Compound; Case; Method; Remark; Result
W(110)-(2×1)-O (0.5 ML, threefold hollow sites); "reaction [C6H6N]* + MoO2Cl2 → Cl* + [C6H6N]MoO2Cl at a full inhibitor layer of aniline (bound by aniline → C6H6N* + ½ H2; 3.5 per nm²), 1.70 nm² surface unit cell"; optB88-vdW//r2SCAN+rVV10; "not checked against measurements; an unconfirmed saddle"; "transition-state energy referenced to the reactants at infinite separation 1.19 eV; ΔE‡ (from the adsorbed state) 1.65 eV"
TiN (100), bare; "reaction [I]* + Ru(EtCp)2 → EtCp* + [I]Ru(EtCp)* (Ru(EtCp)2 = bis(ethylcyclopentadienyl)ruthenium) at a full inhibitor layer of iodoethane (bound by EtI → C2H5* + I*; 1.7 per nm²), less one molecule per cell,, 1.78 nm² surface unit cell"; optB88-vdW//r2SCAN+rVV10; not checked against measurements; "transition-state energy referenced to the reactants at infinite separation 0.33 eV; ΔE‡ (from the adsorbed state) 1.95 eV; energy of the adsorbed products relative to the separated reactants -0.37 eV; reaction energy to the fully separated products, referenced to the separated reactants 1.74 eV"
amorphous HfO2 with 6.7 OH per nm²; "reaction O-H* + HfCp(NMe2)3 → O-Hf(C5H5)(NMe2)2* + HNMe2 (HfCp(NMe2)3 = (cyclopentadienyl)tris(dimethylamido)hafnium) at a full inhibitor layer of trimethoxy(phenyl)silane (bound by SiPh(OMe)3 + H* → SiC8H11O2* + CH4O; 2.5 per nm²), less one molecule per cell,, 1.19 nm² cell"; optB88-vdW//r2SCAN+rVV10; "not checked against measurements; a surface atom is drawn up, over an unknown barrier; an unconfirmed saddle; one patch of a glass that a learned potential made; the reference layer relaxed to a lower form; the top may be a constrained point on the way into the layer"; "transition-state energy referenced to the reactants at infinite separation -0.02 eV; ΔE‡ (from the adsorbed state) 1.37 eV; ΔE_TS = E_TS(with inhibitor) − E_TS(without inhibitor), best site on each surface 1.71 eV"
model native oxide of Mo: a-MoO3, 4.1 OH nm⁻²; "reaction [C2H3O2]* + MoO2Cl2 → Cl* + [C2H3O2]MoO2Cl* at a full inhibitor layer of acetic acid (bound by AcOH + OH* → C2H3O2* + H2O; 4.1 per nm²), 1.46 nm² surface unit cell"; ωB97M-V//r2SCAN+rVV10; "not checked against measurements; a structure isn't fully relaxed; from a constrained structure, not a true saddle; one patch of a glass that a learned potential made; the reference layer relaxed to a lower form"; "transition-state energy referenced to the reactants at infinite separation -0.06 eV; ΔE‡ (from the adsorbed state) 0.69 eV"
Cu2O(100) with 5.6 bridging OH per nm² (a model of copper's native oxide), carrying the product of O-H* + Ru(dmpd)2 → O-Ru(dmpd)* + Hdmpd; reaction Ru(dmpd)* + H2 → RuH(dmpd)* + H* (with that H on an atom that held the fragment), 1.43 nm² cell; rev-vdW-DF2//r2SCAN+rVV10; "not checked against measurements; a higher saddle may lie on the way; an unconfirmed saddle; the precursor's own reaction is doubtful; the reference surface relaxed to a lower form"; transition-state energy referenced to the reactants at infinite separation 0.76 eV
clean Co(0001) surface; "reaction Ru(EtCp)2 → C14H17Ru* + H* (by C-H scission; Ru(EtCp)2 = bis(ethylcyclopentadienyl)ruthenium) at a full inhibitor layer of trimethoxy(propyl)silane (bound by Si(nPr)(OMe)3 → SiC6H15O3* + ½ H2; 1.4 per nm²), 1.47 nm² surface unit cell"; optB88-vdW//r2SCAN+rVV10; "not checked against measurements; an unconfirmed saddle; the inhibitors move aside, over an unknown barrier"; "transition-state energy referenced to the reactants at infinite separation -0.22 eV; ΔE‡ (from the adsorbed state) 0.94 eV; ΔE_TS = E_TS(with inhibitor) − E_TS(without inhibitor), best site on each surface 0.23 eV"
clean Ru(10-10) surface; "reaction [C5H14NSi]* + Ru(EtCp)2 → EtCp* + [C5H14NSi]Ru(EtCp)* (Ru(EtCp)2 = bis(ethylcyclopentadienyl)ruthenium) at a full inhibitor layer of (dimethylamino)trimethylsilane (bound by SiMe3(NMe2) → SiC5H14N* + ½ H2; 2.2 per nm²), 0.92 nm² surface unit cell"; r2SCAN+rVV10; "not checked against measurements; from a constrained structure, not a true saddle; r2SCAN+rVV10's magnetism here may be an artefact"; transition-state energy referenced to the reactants at infinite separation 3.71 eV
a-SiO2 with a surface OH coverage of 4.1 per nm²; "reaction O-H* + Ru(acac)2(CO)2 → O-Ru(acac)(CO)2* + Hacac (Ru(acac)2(CO)2 = bis(acetylacetonato)dicarbonylruthenium) at a full inhibitor layer of (dimethylamino)trimethylsilane (bound by SiMe3(NMe2) + H* → SiC3H9* + C2H7N; 2.8 per nm²), less one molecule per cell,, 1.45 nm² surface unit cell"; r2SCAN+rVV10; "not checked against measurements; one patch of a glass that a learned potential made; the slab has a lower form; the top may be a constrained point on the way into the layer"; "transition-state energy referenced to the reactants at infinite separation 0.25 eV; ΔE_TS = E_TS(with inhibitor) − E_TS(without inhibitor), best site on each surface 0.46 eV"